Compound	Space group	Theory	Mean free path of conduction electrons at 300 K with the r2SCAN meta-GGA [nm]
Ti2GeSi3	C2	phonons alone in r2SCAN, at 300 K	11.2
RbNi2P2	I4/mmm	phonons alone in r2SCAN, at 300 K	5.5
TlCoTe2	P-3m1	phonons alone in r2SCAN, at 300 K	8.2
HfTiB4	P6/mmm	phonons alone in r2SCAN, at 300 K	40.7
ScNiSn	Pnma	phonons alone in r2SCAN, at 300 K	6.4
AlB2-type NbB2	-	phonons alone in r2SCAN, at 300 K	6.6
ThBe2H2	P-3m1	phonons alone in r2SCAN, at 300 K	33.2
SrMg2Ga2	I4/mmm	phonons alone in r2SCAN, at 300 K	10.7
Li2Pt2H3	Cmmm	phonons alone in r2SCAN, at 300 K	25.5
Li2IrPd	R-3m	phonons alone in r2SCAN, at 300 K	15.4
ScTiRuB2	Pmc21	phonons alone in r2SCAN, at 300 K	13.9
La3GaBr3	Pm-3m	phonons alone in r2SCAN, at 300 K	13.9
ThCr2Si2-type LaIr2Si2	-	phonons alone in r2SCAN, at 300 K	12.7
Y2NS	R-3m	phonons alone in r2SCAN, at 300 K	5.6
Th2SbP	R-3m	phonons alone in r2SCAN, at 300 K	10.1
Ni2HfSb	P63/mmc	phonons alone in r2SCAN, at 300 K	4.4
CaPd2P2	I4/mmm	phonons alone in r2SCAN, at 300 K	7.2
Rh3InPbS2	R-3m	phonons alone in r2SCAN, at 300 K	8.3
CaIrGeH	P4/nmm	phonons alone in r2SCAN, at 300 K	10.8
Li2SrCu2As2	R-3m	phonons alone in r2SCAN, at 300 K	16.9
CaAu5	F-43m	phonons alone in r2SCAN, at 300 K	6.9
Rh2Pd2Be3Al	P4/mmm	phonons alone in r2SCAN, at 300 K	37.5
Heusler MgNi2Sn	-	phonons alone in r2SCAN, at 300 K	12.8
ZrIn	P4/mmm	phonons alone in r2SCAN, at 300 K	8.8